DFT results

ZnGa2TiN4 (I-42m), (110)-oriented surface
functional: r²SCAN
surface formation energy: 1.88 J/m^2

CsRbHfMoN4 (P213), (111)-oriented surface
functional: r²SCAN
remark: may be polar
surface formation energy: 1.09 J/m^2